| Formula | Symmetry | Case | Functional | Remark | Result |
|---|---|---|---|---|---|
| polar orthorhombic (Pca21) Hf0.5Zr0.5O2 with Sb on 12.5% of the cation sites and compensating vacancies on 3.12% of the O sites | - | stress-free, one quasi-random Hf14Zr14Sb4O62 cell, single domain, axis 1 the long one and 3 along the polarization as counted from fluorite | HSE06 hybrid DFT | not checked against measurements; functionals disagree widely | d33,f of a substrate-clamped film along the c axis -12.58 pm/V |
| CHCH(C)O adsorbed on the Rh (211) facet | - | - | r2SCAN+rVV10//rev-vdW-DF2 | the same calculation in rev-vdW-DF2 missed its lab check; the slab's lower magnetic state isn't used | ΔE_form with CH4, H2O and H2 gases as the energy reference 4.08 eV |
| Zr_Hf at the 180° domain wall on (010) in polar orthorhombic HfO2 (space group Pca2_1) | - | defect of charge 0 at (0, 0, 0) in paraelectric parent coordinates, one per 53 Å² of wall, tetragonal pattern unreversed, polar layers unshifted | PBEsol on r2SCAN+rVV10 geometries | not checked against measurements | defect–domain-wall binding energy (positive = attractive) 0.024 eV; absolute domain-to-domain energy difference of the defect 0.001 eV |
| GaAs | F-43m | ordered alloy with Al on 1 of 8 Ga sites, neutral Ga7AlAs8 cell of symmetry F-43m, in tension along [111], other stresses relaxed | HSE06 on r2SCAN geometries | on a coarse k-mesh that may miss the band edges | HOMO–LUMO gap at the maximum r2SCAN stress (zero if the dopant introduces carriers) 0.24 eV |
| α-quartz SiO2 | P3221 | Au on Si's site, charge -1, atom: Si with 4 O at 1.60 to 1.63 Å, 3.1 Å from the defect | r2SCAN meta-GGA | - | ground-state Bader charge of Si 3.21 e; Δq_Bader(Si) relative to the pristine bulk -0.02 e |
| gas-phase dissociative electron attachment e⁻ + Ti(CF3)(OMe)3 → Ti(OMe)3⁻ + CF3 | - | - | ωB97M-V//ωB97X-D3(BJ) | not checked against measurements | thermochemical threshold at 0 K 2.52 eV |
| monoclinic (P21/c) Hf0.5Zr0.5O2 with Al on 6.25% and Gd on 6.25% of cation sites and compensating vacancies on 3.12% of O sites | - | cell and ions relaxed to zero stress, single Hf14Zr14Al2Gd2O62 SQS cell | DFT (PBEsol) | not checked against measurements; a more distorted form of the stress-free monoclinic phase is lower | smallest of the three pseudocubic lattice parameters 5.154 angstrom; median of the three pseudocubic lattice parameters 5.168 angstrom; longest edge of the pseudocubic cell 5.297 angstrom |
| gas-phase reaction e + CoClBr2 → CoClBr + Br⁺ + 2e | - | - | B2GP-PLYP-D3(BJ)//ωB97X-D3(BJ) | not checked against measurements | thermochemical threshold at 0 K 12.90 eV |
| clean Ge(001)-2×1 terminated by a monolayer of Si | - | reaction SiH2Cl2(g) → SiHCl2* + H* (dissociative adsorption) at the two atoms of one dimer (bare Si and bare Si), 2.56 nm² simulation cell | rev-vdW-DF2//r2SCAN+rVV10 | r2SCAN+rVV10 missed its lab check on barriers | energy barrier measured from the adsorbed state 0.22 eV; ΔETS with reactants at infinite separation as reference -0.13 eV; reverse reaction barrier 1.97 eV; overall energy barrier (largest rise from any state to a later one) 0.22 eV |
| NH3 on a TiN(111) slab whose next N layer is fully exchanged for O | - | molecular adsorption, coverage 1.08 nm⁻² | r2SCAN+rVV10 | an idealized termination | E_def,surf 0.73 eV; deformation energy of the adsorbate 0.01 eV; interaction term of the adsorption energy, with adsorbate and surface in their deformed geometries -1.44 eV; non-local van der Waals contribution to the adsorption energy -0.13 eV; ΔE_ZPE on adsorption 0.13 eV; highest harmonic wavenumber of the adsorbate 3577 cm-1 |
| tungstenite (WS2) | P63/mmc, No. 194 | interstitial Ag atom (Ag_i) | HSE06 hybrid DFT | a lower state may be missing; a further charge may be stable; this method missed its lab check | max. stable charge state q 1 e; lowest charge state that is stable 0.00 e |
| [RuF2(OH)4]²⁻ in aqueous solution | - | octahedral structure, 2S + 1 = 3 | B3LYP-D4/C-PCM with 12 explicit outer waters | - | average ruthenium–fluorine bond length 2.007 angstrom; d_avg(Ru–OH) 1.976 angstrom; no. of H-bonds donated to outer H₂O 4; H-bond count with outer waters (solute as acceptor) 10 |
| wurtzite AlN co-doped with Li (4.17% of cation sites) and Si (8.33% of cation sites) | - | zero stress, one Al42Si4Li2N48 special quasirandom structure (SQS), single-domain | HSE06 hybrid DFT | not checked against measurements | piezoelectric tensor component e33 1.51 C/m²; piezoelectric tensor component e31 -0.58 C/m²; piezoelectric tensor component e15 -0.31 C/m²; thin-film piezoelectric stress constant e31,f (clamped) -1.01 C/m² |
| reaction AlF* + H* → Al* + HF* on Al-terminated γ-TiAl(110) | - | - | r2SCAN+rVV10//rev-vdW-DF2 | this method puts whole depositions too far uphill; the slab's lower magnetic state isn't used | energy change of the surface reaction, each species adsorbed on its own 2.83 eV |
| dissociation of cyclo[CH(SiH3)CHCHCHCH]* into cyclo[CH(SiH2)CHCHCHCH]* and H* on the Ni-terminated (100) slab of δ-Ni2Si (b < a < c) | - | - | RPBE//rev-vdW-DF2 | it probably has a faster way to split | barrier height from the adsorbed reactant to the transition state 0.03 eV; TS energy vs. gas-phase reactant -1.55 eV |
| amorphous Ga2O3 | - | O atom (bonded to 3 Ga; 2.75 Å from the defect) at an O vacancy (charge 0; the missing O was bonded to 4 Ga; nearest metals Ga at 1.5 Å, Ga at 1.8 Å, Ga at 2.3 Å, Ga at 2.3 Å and Ga at 3.4 Å) | LAK on r2SCAN geometries | such values missed their lab check; a learned potential made the glass | ¹⁷O quadrupole coupling C_Q (eQV_zz/h) 4.08 MHz |